First-principles data

decomposition of surface-bound (CH3)2NNH2 to surface-bound CH3N(CH2)NH2 and H on Rh(111) with 7.9 coadsorbed NH per nm², A = 1.01 nm²
functional: harmonic transition-state theory on r2SCAN+rVV10//rev-vdW-DF2
remark: the same calculation in rev-vdW-DF2 missed its lab check on clean surfaces' barriers; the barrier may be too high, as the path starts above the reactants' lowest state; the slab's lower magnetic state isn't used; may be too fast, as any rise to the separated fragments isn't counted
log10(k_1/s⁻¹), forward step, T = 200 °C: 0.8
log10(k_1/s⁻¹), forward step, T = 300 °C: 2.9
log10(k_1/s⁻¹), forward step, T = 400 °C: 4.3
log10 of the probability of reaction per impinging gas molecule at 300 °C, provided the layer does not block it: -7.5